* CaLaPd2Al4 (space group Amm2): r2SCAN meta-GGA imaginary part of the interband dielectric function at 0.5 eV 75, imaginary part of the interband dielectric function at 0.75 eV 38, imaginary part of the interband dielectric function at 1 eV 26, imaginary part of the interband dielectric function at 1.25 eV 22, imaginary part of the interband dielectric function at 1.5 eV 17, imaginary part of the interband dielectric function at 2 eV 17
* Ba2Sc2Si2O (space group I4/mmm): r2SCAN+rVV10 imaginary part of the interband dielectric function at 0.5 eV 19, imaginary part of the interband dielectric function at 0.75 eV 19, imaginary part of the interband dielectric function at 1 eV 14, imaginary part of the interband dielectric function at 1.25 eV 12, imaginary part of the interband dielectric function at 1.5 eV 15, imaginary part of the interband dielectric function at 2 eV 9.6
* In5Sn2Bi (space group Pbam): r2SCAN meta-GGA imaginary part of the interband dielectric function at 3 eV 11, imaginary part of the interband dielectric function at 5 eV 2.5
* La6As5Se (space group C2/m): r2SCAN+rVV10 imaginary part of the interband dielectric function at 3 eV 7.5, imaginary part of the interband dielectric function at 5 eV 7.9
* B2 OsSi: r2SCAN meta-GGA imaginary part of the interband dielectric function at 3 eV 16, imaginary part of the interband dielectric function at 5 eV 10
* BaMg11Au (space group C2/m): r2SCAN meta-GGA imaginary part of the interband dielectric function at 0.5 eV 139, imaginary part of the interband dielectric function at 0.75 eV 79, imaginary part of the interband dielectric function at 1 eV 45, imaginary part of the interband dielectric function at 1.25 eV 38, imaginary part of the interband dielectric function at 1.5 eV 32, imaginary part of the interband dielectric function at 2 eV 15
* La2Rh4GeSi3 (space group P-4m2): r2SCAN meta-GGA imaginary part of the interband dielectric function at 0.5 eV 49, imaginary part of the interband dielectric function at 0.75 eV 51, imaginary part of the interband dielectric function at 1 eV 49, imaginary part of the interband dielectric function at 1.25 eV 30, imaginary part of the interband dielectric function at 1.5 eV 16, imaginary part of the interband dielectric function at 2 eV 12
* Pd4Cu3 (space group R-3m): r2SCAN meta-GGA imaginary part of the interband dielectric function at 0.5 eV 123, imaginary part of the interband dielectric function at 0.75 eV 52, imaginary part of the interband dielectric function at 1 eV 37, imaginary part of the interband dielectric function at 1.25 eV 30, imaginary part of the interband dielectric function at 1.5 eV 23, imaginary part of the interband dielectric function at 2 eV 16
* SrRhPtAl5 (space group Imm2): r2SCAN meta-GGA imaginary part of the interband dielectric function at 3 eV 10, imaginary part of the interband dielectric function at 5 eV 6.7
* CaAuAl4 (space group Cmcm): r2SCAN meta-GGA imaginary part of the interband dielectric function at 0.5 eV 59, imaginary part of the interband dielectric function at 0.75 eV 52, imaginary part of the interband dielectric function at 1 eV 34, imaginary part of the interband dielectric function at 1.25 eV 30, imaginary part of the interband dielectric function at 1.5 eV 27, imaginary part of the interband dielectric function at 2 eV 29
* LaRhAl3 (space group I4mm): r2SCAN meta-GGA imaginary part of the interband dielectric function at 0.5 eV 74, imaginary part of the interband dielectric function at 0.75 eV 66, imaginary part of the interband dielectric function at 1 eV 40, imaginary part of the interband dielectric function at 1.25 eV 23, imaginary part of the interband dielectric function at 1.5 eV 20, imaginary part of the interband dielectric function at 2 eV 14
* Ca7Sn3O2 (space group Cmmm): r2SCAN meta-GGA imaginary part of the interband dielectric function at 0.5 eV 20, imaginary part of the interband dielectric function at 0.75 eV 10, imaginary part of the interband dielectric function at 1 eV 8.1, imaginary part of the interband dielectric function at 1.25 eV 8.7, imaginary part of the interband dielectric function at 1.5 eV 9.3, imaginary part of the interband dielectric function at 2 eV 12
* Sc2Pt2Ag (space group P4/mbm): r2SCAN meta-GGA imaginary part of the interband dielectric function at 3 eV 12, imaginary part of the interband dielectric function at 5 eV 8.9
* Fr3Sb (space group P6_3/mmc): r2SCAN+rVV10 imaginary part of the interband dielectric function at 3 eV 7.1, imaginary part of the interband dielectric function at 5 eV 2.9
* Zn6InGa2 (space group P4/mmm): r2SCAN meta-GGA imaginary part of the interband dielectric function at 3 eV 11, imaginary part of the interband dielectric function at 5 eV 1.8
* Zr2PS (space group R3m): r2SCAN meta-GGA imaginary part of the interband dielectric function at 3 eV 5.7, imaginary part of the interband dielectric function at 5 eV 9.7
* MoAlSi (space group P3212): r2SCAN meta-GGA imaginary part of the interband dielectric function at 0.5 eV 25, imaginary part of the interband dielectric function at 0.75 eV 9.4, imaginary part of the interband dielectric function at 1 eV 15, imaginary part of the interband dielectric function at 1.25 eV 15, imaginary part of the interband dielectric function at 1.5 eV 16, imaginary part of the interband dielectric function at 2 eV 13
* TbCoSi3 (space group I4mm): r2SCAN meta-GGA imaginary part of the interband dielectric function at 3 eV 17, imaginary part of the interband dielectric function at 5 eV 12
* Zr2TiAgO (space group P4/mmm): r2SCAN meta-GGA imaginary part of the interband dielectric function at 3 eV 12, imaginary part of the interband dielectric function at 5 eV 6.1
* YbCu2Mo3O12 (space group P2_1/m): r2SCAN+U imaginary part of the interband dielectric function at 3 eV 0.81, imaginary part of the interband dielectric function at 5 eV 5.7
* BaPdCuSn2 (space group I-4m2): r2SCAN meta-GGA imaginary part of the interband dielectric function at 0.5 eV 39, imaginary part of the interband dielectric function at 0.75 eV 17, imaginary part of the interband dielectric function at 1 eV 15, imaginary part of the interband dielectric function at 1.25 eV 14, imaginary part of the interband dielectric function at 1.5 eV 14, imaginary part of the interband dielectric function at 2 eV 10
* Sr2Ga3Ge (space group Pmm2): r2SCAN meta-GGA imaginary part of the interband dielectric function at 3 eV 14, imaginary part of the interband dielectric function at 5 eV 6.8
* Ca2Au2Al (space group C2/m): r2SCAN meta-GGA imaginary part of the interband dielectric function at 0.5 eV 92, imaginary part of the interband dielectric function at 0.75 eV 53, imaginary part of the interband dielectric function at 1 eV 32, imaginary part of the interband dielectric function at 1.25 eV 22, imaginary part of the interband dielectric function at 1.5 eV 19, imaginary part of the interband dielectric function at 2 eV 12
* Zr3Au2Ga4 (space group C2/m): r2SCAN meta-GGA imaginary part of the interband dielectric function at 0.5 eV 43, imaginary part of the interband dielectric function at 0.75 eV 33, imaginary part of the interband dielectric function at 1 eV 25, imaginary part of the interband dielectric function at 1.25 eV 23, imaginary part of the interband dielectric function at 1.5 eV 25, imaginary part of the interband dielectric function at 2 eV 20
* Y4Ag2AuAl (space group R-3m): r2SCAN meta-GGA imaginary part of the interband dielectric function at 3 eV 9.6, imaginary part of the interband dielectric function at 5 eV 5.0
* Y2RuGaC (space group P4/mmm): r2SCAN meta-GGA imaginary part of the interband dielectric function at 3 eV 12, imaginary part of the interband dielectric function at 5 eV 6.2
* Mn2CuSb3 (space group P-4m2): r2SCAN meta-GGA imaginary part of the interband dielectric function at 0.5 eV 77, imaginary part of the interband dielectric function at 0.75 eV 67, imaginary part of the interband dielectric function at 1 eV 46, imaginary part of the interband dielectric function at 1.25 eV 34, imaginary part of the interband dielectric function at 1.5 eV 30, imaginary part of the interband dielectric function at 2 eV 20
* PaHBr2 (space group P6_3/mmc): r2SCAN+rVV10 imaginary part of the interband dielectric function at 3 eV 0.60, imaginary part of the interband dielectric function at 5 eV 1.8
* MgPdZn4 (space group F-43m): r2SCAN meta-GGA imaginary part of the interband dielectric function at 3 eV 19, imaginary part of the interband dielectric function at 5 eV 6.4
* LaNb2Ru2 (space group I4/mmm): r2SCAN meta-GGA imaginary part of the interband dielectric function at 0.5 eV 44, imaginary part of the interband dielectric function at 0.75 eV 35, imaginary part of the interband dielectric function at 1 eV 25, imaginary part of the interband dielectric function at 1.25 eV 24, imaginary part of the interband dielectric function at 1.5 eV 25, imaginary part of the interband dielectric function at 2 eV 23
* La4P3 (space group I-43d): r2SCAN+rVV10 imaginary part of the interband dielectric function at 0.5 eV 44, imaginary part of the interband dielectric function at 0.75 eV 18, imaginary part of the interband dielectric function at 1 eV 19, imaginary part of the interband dielectric function at 1.25 eV 18, imaginary part of the interband dielectric function at 1.5 eV 16, imaginary part of the interband dielectric function at 2 eV 8.2
* SrPt2Al (space group R-3m): r2SCAN meta-GGA imaginary part of the interband dielectric function at 0.5 eV 65, imaginary part of the interband dielectric function at 0.75 eV 43, imaginary part of the interband dielectric function at 1 eV 40, imaginary part of the interband dielectric function at 1.25 eV 31, imaginary part of the interband dielectric function at 1.5 eV 20, imaginary part of the interband dielectric function at 2 eV 12